First-principles data

compound & space group & system & method & remark & result \\
\hline
Ru & P63/mmc & adsorbed atomic I on the (0001) surface, unreconstructed, with the B step (close-packed, with a triangular microfacet), on the vicinal (01-19) surface with terraces 10.5 Å wide on average, between A and B steps in turn, one I per 8.1 Å of step, with I at the step, in an fcc hollow, bonded to 2 Ru of the step's edge and 1 Ru of the terrace & PBEsol & converged only to about 0.04 eV & WF shift vs. the pristine surface -0.18 eV \\
a-In–Ga–Zn–O with cation ratio In:Ga:Zn = 3:1:1 & - & In atom (bonded to 5 O; 2.91 Å from the defect) at interstitial H (charge +1; as a hydroxyl; nearest metals In at 2.6 Å, Ga at 2.7 Å, In at 2.7 Å, In at 2.9 Å and In at 3.0 Å) & LAK on r²SCAN geometries & such values missed their lab check, which had only other elements; a learned potential made the glass & quadrupole coupling constant C_Q of ¹¹⁵In -188 MHz \\
one Na atom on a free-standing 1H-MoSe$_{2}$ sheet missing one complete MoSe_6 trigonal prism & - & where it lands & r²SCAN+rVV10 & this method missed its lab check & distance from the sheet's mid-plane 1.73 angstrom \\
InGaZnO4 (R3m) with Pb on 25% of the Zn sites (3.1×10²¹ cm⁻³) & - & crystal with Ga and Zn in separate layers, periodic array of neutral dopants, at the undoped r2SCAN lattice, site symmetry m, no spin-orbit coupling & TASK on r²SCAN geometries & not checked against measurements; the host is distorted throughout the cell & v$_{doped}$/v$_{undoped}$ (conduction band velocity, supercell folding corrected, at the filling level for one electron per dopant) 0.86; spectral weight of the unfolded conduction band at the level corresponding to one electron per dopant 67 %; fraction of conduction-band weight on lead at the level one electron per dopant would fill to 8.0 %; host CB weight on the substitution site before doping (at E$_{F}$ for one electron per dopant) 1.9 % \\
diffusion of the interstitial H along the coincidence interface of NiAl(110) with two sheets of graphene & - & matched at 9:20 surface cells, rotated by 30°, graphene strained by 0.8% and -1.2% & rev-vdW-DF2 & the same calculation in r2SCAN missed its lab check; an idealized interface & defect segregation energy with respect to bulk NiAl (negative = bound) -1.08 eV \\
aqueous cleavage of the Zn-O bond of Zn(OH)(H2O)2-OZn(OH)(H2O)2 (a cluster model of an oxide of In, Ga, Zn or Sn, such as IGZO or ITO) by NH2OH (by its O) & - & 3 further explicit waters, etchant at 1 mol/L, an alternative to the lowest path found, a path on which the metal first binds the new group & LC-ωPBE-D3(BJ)/SMD//B3LYP-D4 & this method missed its lab check; the metal has fewer neighbors than in many solids, so may react far more easily than its film; the metal may hold too few waters; ωB97M-V's barriers on metals are below measured ones; forms with a further bridge, which can be much lower, were left out & ΔG‡(25 °C, largest rise from reactants or any earlier minimum) 34.2 kJ mol⁻¹ \\
AlF$_{3}$ (bulk) & R-3c & etch reaction AlF3(s) + 3 Hacnac(g) → Al(acnac)3(g) + 3 HF(g) (acnac = 4-iminopent-2-en-2-olate) & HSE06-D3(BJ)//r²SCAN+rVV10 & only r2SCAN+rVV10 has a lab check's verdict & overall reaction energy per atom removed 2.68 eV \\
amorphous In-Ga-O with In:Ga = 1:2 & - & O atom (bonded to 1 In and 2 Ga at 1.87 to 2.18 Å), defect-free, quenched sample 5 & LAK on r²SCAN geometries & such values missed their lab check; a learned potential made the glass & ¹⁷O QCC (C_Q) 4.63 MHz \\
hexagonal GeO$_{2}$ & - & F$_{\mathrm{O}}$-Si$_{\mathrm{Ge}}$ associate, charge +1, C1 symmetry, local vibrational mode: the 3rd highest of 9 & r2SCAN & its lab check passed, but had no case like this; may lie within the host's longitudinal optical band & harm. freq. 1028 cm^-1; harmonic wavenumber for ²⁸Si → ³⁰Si isotopic substitution at the Si atom of the defect 1024 cm^-1 \\
zinc-blende InP & - & point defect Nb$_{\mathrm{In}}$, net spin 1 μB at charge +1 and 2 μB at charge 0 & HSE06 & such barriers missed their lab check, and real ones can be far lower & classical electron trapping barrier from configuration-coordinate potential energy curves, defect charge +1 before capture 0.62 eV; Marcus activation energy for electron capture by the defect in charge state +1 0.58 eV; Marcus hole-capture barrier, q = 0 0.40 eV \\
SiH$_{3}$ adsorbed on a silicon-terminated NiSi$_{2}$(111) slab precovered with 15.6 nickel atoms per nm² & - & 1.15 nm² cell & rev-vdW-DF2 & - & shortest Si–Ni bond length between adsorbate and surface 2.30 angstrom; shortest silicon-silicon bond from adsorbate to surface 2.92 angstrom; shortest H–Ni bond length between adsorbate and surface 1.72 angstrom; intra-adsorbate Si–H bond length 1.60 angstrom \\
acidic hydrolysis of Si(OH)$_{3}$-F with H$_{3}$O⁺ in aqueous solution (Si–F bond scission) & - & no further explicit waters, etchant at 1 mol/L, associative path & DLPNO-CCSD(T)/CBS//B3LYP-D4 plus ωB97M-V/SMD solvation & this method missed its lab check; with so few waters the barrier may be far off & ΔG‡(25 °C, largest rise from reactants or any earlier minimum) 153.4 kJ mol⁻¹; decadic logarithm of the Eyring–Polanyi rate per bond in s⁻¹ at 25 °C with etchant at 1 mol dm⁻³ -14.1 \\